When LaAgSi2 (space group P21/m, No. 11) is calculated with r²SCAN, the unscreened free-carrier plasma energy ħω_p is 2.81 eV, the smallest principal value of unscreened ħω_p is 1.90 eV, the first (lowest) plasmon energy is 13.59 eV, the solar absorptance at zero transmittance is 47 %, the visible light transmittance of a 10 nm film is 24 % and the spectral width of the hyperbolic regime is 0.00 eV.
We ran r²SCAN on Pd4Ag (space group Immm) and found that its unscreened free-carrier plasma energy ħω_p is 5.23 eV, its smallest principal value of unscreened ħω_p is 4.60 eV, its first (lowest) plasmon energy is 7.34 eV, its quasi-static Q_LSPR (−ε1/ε2) at 633 nm is 0.70, its solar absorptance at zero transmittance is 29 % and its visible light transmittance of a 10 nm film is 25 %.
We ran r²SCAN on NdPdSn (space group Pnma, No. 62) and found that its unscreened free-carrier plasma energy ħω_p is 3.31 eV, its smallest principal value of unscreened ħω_p is 2.96 eV, its first (lowest) plasmon energy is 13.17 eV, its solar absorptance at zero transmittance is 50 %, its visible light transmittance of a 10 nm film is 36 % and its spectral width of the hyperbolic regime is 0.00 eV.
We ran r²SCAN on Ta2S (space group Pbcm) and found that its unscreened free-carrier plasma energy ħω_p is 1.61 eV, its smallest principal value of unscreened ħω_p is 1.31 eV, its first (lowest) plasmon energy is 22.52 eV, its solar absorptance at zero transmittance is 47 %, its visible light transmittance of a 10 nm film is 20 % and its spectral width of the hyperbolic regime is 0.00 eV.
When Sc3Ru2Ge3 (space group Cmcm) is calculated with r²SCAN, the unscreened free-carrier plasma energy ħω_p is 2.20 eV, the smallest principal value of unscreened ħω_p is 1.56 eV, the first (lowest) plasmon energy is 17.80 eV, the solar absorptance at zero transmittance is 50 %, the visible light transmittance of a 10 nm film is 28 % and the spectral width of the hyperbolic regime is 0.00 eV.
We ran r²SCAN on Ca3Ta3NbN8 (space group R-3m, No. 166) and found that its unscreened free-carrier plasma energy ħω_p is 3.65 eV, its smallest principal value of unscreened ħω_p is 2.98 eV, its first (lowest) plasmon energy is 1.43 eV, its energy width of the transparent range above the plasmon is 0.35 eV, its solar absorptance at zero transmittance is 61 % and its visible light transmittance of a 10 nm film is 65 %.
When Mg3Ir5Si2 (space group P4/mbm, No. 127) is calculated with r²SCAN, the unscreened free-carrier plasma energy ħω_p is 3.90 eV, the smallest principal value of unscreened ħω_p is 3.07 eV, the first (lowest) plasmon energy is 20.61 eV, the quasi-static Q_LSPR (−ε1/ε2) at 633 nm is 0.08, the solar absorptance at zero transmittance is 41 % and the visible light transmittance of a 10 nm film is 33 %.
When MgRhP (space group Pnma) is calculated with r²SCAN, the unscreened free-carrier plasma energy ħω_p is 3.82 eV, the smallest principal value of unscreened ħω_p is 2.91 eV, the first (lowest) plasmon energy is 19.75 eV, the quasi-static Q_LSPR (−ε1/ε2) at 633 nm is 0.16, the solar absorptance at zero transmittance is 49 % and the visible light transmittance of a 10 nm film is 39 %.
When HfPd2Cu (space group P4/mmm, No. 123) is calculated with r²SCAN, the unscreened free-carrier plasma energy ħω_p is 4.97 eV, the smallest principal value of unscreened ħω_p is 4.03 eV, the first (lowest) plasmon energy is 11.16 eV, the solar absorptance at zero transmittance is 48 %, the visible light transmittance of a 10 nm film is 24 % and the spectral width of the hyperbolic regime is 0.00 eV.
When Mo2C (space group P-3m1, No. 164) is calculated with r²SCAN, the unscreened free-carrier plasma energy ħω_p is 6.61 eV, the smallest principal value of unscreened ħω_p is 6.08 eV, the first (lowest) plasmon energy is 20.91 eV, the quasi-static Q_LSPR (−ε1/ε2) at 633 nm is 0.09, the solar absorptance at zero transmittance is 36 % and the visible light transmittance of a 10 nm film is 19 %.
We ran r²SCAN on Cu2Au3Zn4 (space group C2/m) and found that its unscreened free-carrier plasma energy ħω_p is 7.89 eV, its smallest principal value of unscreened ħω_p is 7.57 eV, its quasi-static Q_LSPR (−ε1/ε2) at 633 nm is 1.1, its solar absorptance at zero transmittance is 21 %, its visible light transmittance of a 10 nm film is 29 % and its spectral width of the hyperbolic regime is 0.00 eV.
When Ti4GaPN2 (space group P-6m2) is calculated with r²SCAN, the unscreened free-carrier plasma energy ħω_p is 2.82 eV, the first (lowest) plasmon energy is 16.60 eV, the solar absorptance at zero transmittance is 43 %, the visible light transmittance of a 10 nm film is 19 %, the spectral width of the hyperbolic regime is 0.00 eV and the average interband ε₂ between 800 and 2500 nm is 41.
When LaPd4GaAl2 (space group R-3m, No. 166) is calculated with r²SCAN, the unscreened free-carrier plasma energy ħω_p is 4.98 eV, the smallest principal value of unscreened ħω_p is 3.67 eV, the first (lowest) plasmon energy is 12.54 eV, the quasi-static Q_LSPR (−ε1/ε2) at 633 nm is 1.2, the solar absorptance at zero transmittance is 33 % and the visible light transmittance of a 10 nm film is 45 %.
We ran r²SCAN on CaCu3Al2 (space group Cmcm, No. 63) and found that its unscreened free-carrier plasma energy ħω_p is 4.23 eV, its smallest principal value of unscreened ħω_p is 4.03 eV, its first (lowest) plasmon energy is 12.77 eV, its quasi-static Q_LSPR (−ε1/ε2) at 633 nm is 0.46, its solar absorptance at zero transmittance is 36 % and its visible light transmittance of a 10 nm film is 28 %.
When Hf2Cu2Al (space group P4/mbm, No. 127) is calculated with r²SCAN, the unscreened free-carrier plasma energy ħω_p is 3.39 eV, the smallest principal value of unscreened ħω_p is 2.28 eV, the first (lowest) plasmon energy is 15.82 eV, the quasi-static Q_LSPR (−ε1/ε2) at 633 nm is 0.06, the solar absorptance at zero transmittance is 40 % and the visible light transmittance of a 10 nm film is 22 %.
We ran r²SCAN on La3Rh2Si3 (space group Cmcm) and found that its unscreened free-carrier plasma energy ħω_p is 2.11 eV, its smallest principal value of unscreened ħω_p is 1.70 eV, its first (lowest) plasmon energy is 14.13 eV, its solar absorptance at zero transmittance is 50 %, its visible light transmittance of a 10 nm film is 27 % and its spectral width of the hyperbolic regime is 0.00 eV.
We ran r²SCAN on Ca2Co2Rh3B4 (space group Fmmm, No. 69) and found that its unscreened free-carrier plasma energy ħω_p is 3.29 eV, its smallest principal value of unscreened ħω_p is 2.94 eV, its first (lowest) plasmon energy is 16.81 eV, its quasi-static Q_LSPR (−ε1/ε2) at 633 nm is 0.01, its solar absorptance at zero transmittance is 47 % and its visible light transmittance of a 10 nm film is 28 %.
When Mg5In2Sn (space group I4/mmm, No. 139) is calculated with r²SCAN, the unscreened free-carrier plasma energy ħω_p is 7.29 eV, the smallest principal value of unscreened ħω_p is 6.66 eV, the first (lowest) plasmon energy is 11.90 eV, the quasi-static Q_LSPR (−ε1/ε2) at 633 nm is 0.96, the solar absorptance at zero transmittance is 20 % and the visible light transmittance of a 10 nm film is 14 %.
We ran r²SCAN on Sc3Os2Al (space group P4/mmm, No. 123) and found that its unscreened free-carrier plasma energy ħω_p is 4.83 eV, its smallest principal value of unscreened ħω_p is 3.39 eV, its first (lowest) plasmon energy is 13.82 eV, its solar absorptance at zero transmittance is 47 %, its visible light transmittance of a 10 nm film is 25 % and its spectral width of the hyperbolic regime is 0.00 eV.
We ran r²SCAN on YAg4Zn (space group C2/m) and found that its unscreened free-carrier plasma energy ħω_p is 3.95 eV, its smallest principal value of unscreened ħω_p is 3.42 eV, its first (lowest) plasmon energy is 9.44 eV, its quasi-static Q_LSPR (−ε1/ε2) at 633 nm is 0.43, its solar absorptance at zero transmittance is 35 % and its visible light transmittance of a 10 nm film is 27 %.
We ran r²SCAN on La2RuPd (space group P4/mmm, No. 123) and found that its unscreened free-carrier plasma energy ħω_p is 3.29 eV, its smallest principal value of unscreened ħω_p is 3.22 eV, its first (lowest) plasmon energy is 11.06 eV, its solar absorptance at zero transmittance is 41 %, its visible light transmittance of a 10 nm film is 20 % and its spectral width of the hyperbolic regime is 0.00 eV.
When La3Pt8Au (space group R3m, No. 160) is calculated with r²SCAN, the unscreened free-carrier plasma energy ħω_p is 3.45 eV, the smallest principal value of unscreened ħω_p is 3.40 eV, the solar absorptance at zero transmittance is 44 %, the visible light transmittance of a 10 nm film is 21 %, the spectral width of the hyperbolic regime is 0.00 eV and the average interband ε₂ between 800 and 2500 nm is 33.
We ran r²SCAN on CaRhIn4 (space group Cmcm, No. 63) and found that its unscreened free-carrier plasma energy ħω_p is 4.75 eV, its smallest principal value of unscreened ħω_p is 4.21 eV, its first (lowest) plasmon energy is 11.73 eV, its quasi-static Q_LSPR (−ε1/ε2) at 633 nm is 0.53, its solar absorptance at zero transmittance is 32 % and its visible light transmittance of a 10 nm film is 25 %.
When Ti2GaC (space group R3m) is calculated with r²SCAN, the unscreened free-carrier plasma energy ħω_p is 3.76 eV, the smallest principal value of unscreened ħω_p is 1.44 eV, the first (lowest) plasmon energy is 16.24 eV, the solar absorptance at zero transmittance is 48 %, the visible light transmittance of a 10 nm film is 27 % and the spectral width of the hyperbolic regime is 0.03 eV.